We ran PBEsol ΔSCF on r²SCAN+rVV10 geometries on an N atom (in C5H16NSi2; bonded to H and 2 Si, and to Al of the surface) of reacted SiMe3(NHSiMe3) (split into C5H16NSi2 (on Al and N) and CH3 (on Al)) on bare AlN(10-10) (coverage 0.59 per nm²) (remark: not checked against measurements; other products may be lower) and found that its core-level N 1s binding-energy shift relative to N bonded to H and 2 Si in gaseous SiMe3(NHSiMe3) is 0.82 eV. When the band of the bend of NH bonded to two Si (the higher in wavenumber of 2 such; one mode per cell) at the reacting site after the step Ru(chd)(CO)3 → Ru(chd)(CO)2* + CO (chd = 1,3-cyclohexadiene) on β-Si3N4(0001) covered with NH2 (6.0 nm⁻²) and NH (6.0 nm⁻²) (slab model with a cell area of 1.5 nm²) is calculated with rev-vdW-DF2 (remark: not checked against measurements; the product may have lower forms), the IR intensity per cell from the dynamic dipole normal to the surface is 8.8 km/mol. When an O atom (bonded to 3 Ga at 1.86 to 1.90 Å) in amorphous Ga-Zn-O with Ga:Zn = 5:1 (no defects, quench #8) is calculated with r²SCAN (remark: such values missed their lab check; a learned potential made the glass), the ¹⁷O quadrupolar coupling constant C_Q is 5.71 MHz and the asymmetry parameter of the nuclear quadrupole interaction is 0.64. When an O atom (of a hydroxyl; neighbours In at 2.34 Å (which has 6 O), In at 2.37 Å (6 O), In at 2.38 Å (5 O), In at 2.48 Å (6 O); H at 0.983 Å; 0.98 Å from the defect) at interstitial H (charge -1; as a hydroxyl; nearest metals In at 2.4 Å, In at 2.6 Å, In at 2.6 Å, In at 2.9 Å and In at 2.9 Å) in amorphous In2O3 is calculated with HSE06 on r²SCAN geometries (remark: such values missed their lab check; a learned potential made the glass; it may ionize in a larger cell; metals trap two of the electrons, and in HSE06 such forms are almost never as stable as charge +1; includes a lasting rearrangement of the glass), the ¹⁷O quadrupolar coupling constant C_Q is -3.61 MHz and the asymmetry parameter of the nuclear quadrupole interaction is 0.46. We ran r²SCAN+rVV10 on an In atom (bonded to 3 C, and to 3 Cu of the surface) of intact adsorbed InCp on adsorbate-free Cu(111) (adsorbed at a surface density of 1.14 × 10¹⁴ per cm²) and found that its d_min(In–C) is 2.42 Å, its largest bond length d(In–C) is 2.53 Å, its minimum In–Cu bond distance to the substrate is 2.61 Å, its longest In–Cu(surf) bond length is 2.64 Å and its height h above the top non-H atom of the adsorbate-free slab is 2.1 Å. We ran r²SCAN-D4/SMD//B3LYP-D4 on the aqueous cleavage of the Si-O bond of Si(C(CH3)3)(CH3)2-OSiH3 (a cluster model of a silylated oxide or low-k film) by acid hydrolysis with H3O⁺ (3 further explicit waters, etchant at 1 mol/L, direct path with no adduct) (remark: this method missed its lab check; probably too high, as the hydronium must stay beside the bond) and found that its relative Gibbs energy of the pre-reactive complex (25 °C, separated reactants as zero) is 32.0 kJ/mol, its Gibbs energy of the transition state relative to the separated reactants (Si-O forming, Si-O breaking and H transfer, 25 °C) is 117.7 kJ/mol and its Gibbs energy ΔG of the post-reactive complex relative to the reactants at infinite separation (25 °C) is 46.5 kJ/mol. We ran PBEsol on the band of the bend of OH bonded to Si (mixed with the Si-O stretch of OH bonded to Si; the lower in wavenumber of 2 such; 3 modes per cell) at the reacting site after the step O-H* + Hf(OMe)4 → O-Hf(OMe)3* + MeOH on (101)-oriented alpha-cristobalite SiO2 with 4.9 Q3 Si-OH surface sites per nm² (slab model with a cell area of 1.6 nm²) (remark: such values missed their lab check in r2SCAN+rVV10; the product may have lower forms) and found that its intensity-weighted centroid of the harmonic frequencies is 881 1/cm. We ran r²SCAN on the complex formed by an As vacancy defect and a Te-on-As substitution in CuAu-I ordered GaInAs2 (net charge 0 e, In/Ga ordering on alternate (001) planes, unlike the near-random real alloy) (remark: such values missed their lab check; one k-point can split like atoms by about 0.3 eV) and found that its initial-state As 3d core-level binding-energy shift relative to the perfect crystal (single atom 5.6 Å from the defect center, lower value of the 2 inequivalent sites at that distance) is 0.00 eV and its As 3d BE(defective) − BE(pristine), initial state only, single atom, higher-valued of 2 kinds of site at 5.6 Å from the defect centre is 0.20 eV. We ran PBEsol on rescaled r²SCAN geometries on a free-standing [0001] nanowire (d = 0.79 nm) of ditantalum nitride [P-3m1, No. 164] (18-atom Ta12N6 repeat unit) and found that its Fermi-level DOS per atom is 0.564 states/(eV atom). When a 4-atom Ni cluster on the bare, p(2×2)-reconstructed Si(100) surface with buckled dimers (putative global minimum, unreacted with the surface) is calculated with rev-vdW-DF2 (remark: the same calculation in r2SCAN+rVV10 missed its lab check; may include a change of the surface itself; an atom lies within the surface; the lowest form lies wholly beneath the top layer; rests on an intact structure that is metastable against reacting with the surface; the flat form may be barely stable, or a saddle; the flat form isn't level), the island binding energy per atom with respect to well-separated adatoms (> 0 if bound) is -0.45 eV. When the reaction Si-C + CH3OH → Si-OCH3 + H-C of one molecule with one Si-C bond in hybrid organosilica glass (SiCOH) with CH2 substituted for one in four bridging oxygens (simulation cell Si32C16O48H32) (site selected as typical, Si–C distance 1.86 Å, first shell of 2 O and 2 C for the attacked Si, 2 H and 2 Si for the leaving C, Si–C–neighbor angles 108°, 110°, 118°) is calculated with PBE0-D3(BJ) on r²SCAN+rVV10 geometries (remark: barely checked against measurements; the glass is a bond-switching model; probably about 0.2 eV too low, to judge by coupled cluster on molecules), the E_TS (vs. free gas + empty glass) is 1.87 eV and the activation energy relative to the molecule's lowest-energy state next to the bond is 2.50 eV. When a Zn atom (bonded to 4 O; 1.91 Å from the defect) at an O vacancy (charge 0; the missing O was bonded to 2 In and 2 Zn; nearest metals Zn at 1.4 Å, In at 1.8 Å, Zn at 1.9 Å, In at 2.5 Å and In at 3.5 Å) in amorphous multicomponent oxide with In, Ga and Zn cations in a mole ratio of 2:1:3 is calculated with r²SCAN (remark: such values missed their lab check; a learned potential made the glass), the ⁶⁷Zn quadrupolar coupling constant C_Q is -6.0 MHz and the asymmetry parameter of the nuclear quadrupole interaction is 0.62. We ran r²SCAN on Si diffusion along the (11-23)[1-100] symmetric tilt grain boundary in hcp Ru (remark: this method missed its lab check) and found that its ΔE_sub of Si relative to the most stable Si state there is 0.00 eV, its energy of the Si_Ru–v_Ru pair above the most favourable Si configuration there is 1.29 eV and its energy penalty for Si as an interstitial or interstitialcy relative to its most stable state there is 0.69 eV. We ran HSE06 on r²SCAN geometries on a Ga atom (bonded to 4 O at 1.82 to 1.86 Å) in amorphous In-Ga oxide (In:Ga = 1:1) (defect-free, quenched sample 8) (remark: such values missed their lab check; a learned potential made the glass) and found that its C_Q (e²qQ/h) of ⁷¹Ga is 17.1 MHz. We ran r²SCAN on Cl in an interstitial position in dinickel silicide [Pnma, No. 62] (lowest-energy site, Cl coordinated by 4 Ni and 2 Si) and found that its Bader charge on Cl is -0.92 e and its Bader atomic volume of chlorine is 13.4 Å³. We ran DD-PBE0 on HSE06 geometries on a Ti-on-Hf substitution in hafnon (hafnium silicate) (q = -1, S = 1/2, near-D2d symmetry) and found that its total spin population on the Hf atoms is 0.00 electrons, its total spin population on the O atoms is 0.07 electrons, its total spin population on the Si atoms is 0.01 electrons and its total spin population on the Ti atoms is 0.92 electrons.